DFT results

At the rev-vdW-DF2 level, the dissociation of adsorbed Mo(PF3)6 to adsorbed Mo(PF3)5 and PF3 on the Mo(110) surface with CO preadsorbed at a coverage of 8.0 nm⁻² (1.75 nm² cell) shows a Mo–P distance in the transition state, breaking bond of 3.75 Å, an imaginary frequency of the transition state (magnitude, rigid slab) of 31 cm-1, a net adsorbate charge at the transition state from Bader analysis of -0.01 e and a ZPE correction to the forward barrier of -0.05 eV.

At the rev-vdW-DF2 level, the reaction MoP* → Mo* + P* on Mo/N-terminated β-Mo2N(001) shows a Mo–P distance in the transition state, breaking bond of 2.89 Å, an imaginary frequency of the transition state (magnitude, rigid slab) of 18 cm-1, a net adsorbate charge at the transition state from Bader analysis of -0.45 e and a ZPE correction to the forward barrier of -0.02 eV.